Calculated properties

a-InGaZnO4 (cooling rate 3 K/ps), O atom (bonded to 2 Ga and 1 Zn at 1.86 to 1.93 Å), pristine, quenched model 6 by DFT (r2SCAN) (remark: such values missed their lab check; a learned potential made the glass) => ¹⁷O quadrupole coupling C_Q (eQV_zz/h) 5.22 MHz, ηQ 0.15
SiO2/GaN stack with interfaces on the polar GaN faces, O atom (bonded to 1 Si at 1.60 Å and 1 Ga at 1.82 Å with an angle of 126°; 2.5 Å from the defect's centre; 0.9 Å into the amorphous SiO2 from the interface at the Ga face (0001) of GaN) at a Ga dangling bond (backed by three N) with added OH (charge 0; 0.4 Å into the amorphous SiO2 from the interface at the Ga face (0001) of GaN) in a stack by PBEsol ΔSCF on HSE06 geometries (remark: atoms' shifts narrowly missed their lab check; one small model of the interface) => core-level shift (CLS) of O 1s from its mean binding energy inside the pristine (defect-free) amorphous SiO2 -1.25 eV, O 1s core-level shift in the initial-state approximation, relative to the average for atoms inside the amorphous SiO2 in the absence of the defect -0.28 eV, screening contribution to the O 1s binding-energy shift with respect to the average inside the a-SiO2 without the defect -0.97 eV
Ru(0001) (clean), band of the in-plane vibration of H bonded to three Ru (2 modes per cell) at the reacting site after the step Me* → CH2* + H* (earlier: Me is adsorbed alone), 1.0 nm² supercell by r²SCAN+rVV10 (remark: such values missed their lab check in r2SCAN+rVV10; the product may have lower forms) => harmonic wave number of the lowest-energy mode in the band 731 cm⁻¹, max. harmonic freq. in the band 763 cm⁻¹
gaseous As(OEt)3, name: triethoxyarsine by CCSD(T)//ωB97X-D3(BJ) (remark: not checked against measurements) => adiabatic ionization energy 8.75 eV
aluminum nitride, vacancy-sulfur pair (V(N)–S(N)), charge +1, spin 1/2, about C1 symmetry, nucleus: Al with 3 N at 1.88 to 1.90 Å, 2.67 Å from the atom with the most spin by hybrid DFT (HSE06) => ²⁷Al quadrupolar coupling constant 9.55 MHz, quadrupolar asymmetry parameter ηQ 0.20, site spin magnetisation (Voronoi-cell integration) 0.138 electrons, PAW-sphere s spin population of the atom 0.013 electrons, integrated p spin density inside the atomic PAW sphere 0.030 electrons, d-projected spin magnetization within the atom's PAW sphere 0.013 electrons
Mn_Ni substitutional defect at the (011) twin boundary of MnP-type NiSi, solute coverage of 1.51 nm⁻² by DFT (LDA) (remark: the functionals differ on the solute's moment) => local magnetic moment on the Mn solute 0.00 μB
the reaction ScBr3* → ScBr2* + Br* on Al/Sc-terminated Al3Sc(111) precovered with 16.4 Al per nm², 1.16 nm² cell by rev-vdW-DF2 (remark: this method missed its lab check on clean surfaces' barriers; the surface itself rearranges; the barrier may be too high, as the path starts above the reactants' lowest state) => forward activation barrier from the adsorbed reactant 1.05 eV
the reaction AlHF* → AlF* + H* on Al-terminated D023-ZrAl3(110) by rev-vdW-DF2 (remark: this method puts whole depositions too far uphill) => ΔE of reaction with adsorbates at infinite separation 0.21 eV
Cl-modified a-HfO2 (O → 2 Cl, 2.5 per nm²), initially bare, recoil ejection of HfCl from the surface, outward-normal kick to the whole HfCl group incl. shared ligands, 3 Hf-O, 3 Hf-Cl and 1 Cl-Hf bonds to the surface, Hf 3.63 Å below the highest atom, 1.19 nm² cell, 0 K, one trajectory, 19.79 eV recoil, departing fragment = kicked atoms plus ligands that stayed on them, minus any that broke away by r²SCAN molecular dynamics (remark: may be off, as the trajectory didn't conserve energy well; a learned potential made the glass) => magnetic moment within the departing fragment's atomic spheres at 410.27 fs 0.00 μB, magnetic moment within the departing fragment's atomic spheres at 452.27 fs 0.00 μB, magnetic moment within the departing fragment's atomic spheres at 506.12 fs 0.00 μB
isolated Fe atom adsorbed at the B-type ledge of Zn(0001) (triangular microfacet geometry) by r²SCAN+rVV10 (remark: this method missed its lab check on metal adatoms; a lower site may have been missed; probably depends on the cell's size; one such structure, met by chance) => Ead from the free atom, after surface incorporation or rearrangement -3.618 eV
aqueous [Ce(C3H3O4)(H2O)7]³⁺, tricapped trigonal prismatic, singlet, ligand bound by 2 carboxyl O, protonated at carboxyl O; ligand, in any protonation state: malonate by B3LYP-D4/C-PCM with 12 explicit outer waters => avg. d(Ce–O_carboxyl) 2.335 angstrom, mean bond length ⟨Ce–Ow⟩ 2.471 angstrom, total number of HBs donated to the outer solvating waters 13, number of solute–outer water hydrogen bonds with the solute as acceptor 2
Hf0.75Zr0.25O2 with the monoclinic P21/c structure, Mg acceptors on 3.12% of the cation sublattice, O-site vacancies (1.56%) providing charge compensation, stress-free, Hf23Zr8MgO63 SQS supercell, one configuration by DFT-PBEsol (remark: not checked against measurements) => shortest lattice parameter of the pseudocubic cell 5.111 angstrom, pseudocubic lattice parameter bpc, with apc ≤ bpc ≤ cpc 5.172 angstrom, pseudocubic long-axis length 5.280 angstrom
CH3NCH2(ads) → CH3NCH(ads) + H(ads) on RuAl(110) with mixed Al/Ru termination by rev-vdW-DF2 (remark: this method missed its lab check) => forward activation barrier from the adsorbed reactant 0.01 eV, energy of the activated complex relative to the reactant in the gas phase -1.89 eV
HZO (Pc), titanium-gallium pair (Ti(Hf)–Ga(Hf)), polar orthorhombic phase, Hf and Zr in alternate (001) planes, charge 0, spin 1/2, about C1 symmetry, nucleus: Hf with 7 O at 2.10 to 2.28 Å, 3.5 Å from the atom with the most spin by hybrid DFT (HSE06) (remark: hardly checked against measurements for such a metal; a lower, rearranged state exists; the isotropic part lacks core polarization) => ¹⁷⁷Hf Fermi contact hyperfine interaction -13.9 MHz, axial part (A∥ − A_iso)/2 of the ¹⁷⁷Hf hyperfine tensor 0.39 MHz
sapphire (alumina), oxygen-lanthanum pair (O(i)–La(Al)), charge 0, atom: O with 1 O at 1.44 Å, 1 Al at 1.73 Å and 1 La at 2.37 Å, part of the defect by HSE06 ΔSCF on r²SCAN geometries (remark: such values missed their lab check) => O 1s BE shift vs. pristine crystal 0.96 eV
tetragonal BaTiO3 (P4mm), Pd on Ti's site by r²SCAN with HSE06 band edges (remark: the perfect host is probably unstable at 0 K; a further charge may be stable; a charge may not be stable; a lower state may be missing) => lowest thermodynamically stable charge state -3 e